{"formula": "two-dimensional NbOF2 monolayer with the NbOI2-type lattice", "case": "geometry optimization started from a polar phase", "xc": "LDA", "remark": "the same calculation in r2SCAN+rVV10 missed its lab check; rough, as the gap is nearly or fully closed; it has no polar well; another form is lower than the polar one", "metal off-centering along the M–O chain direction [Å]": 0.007}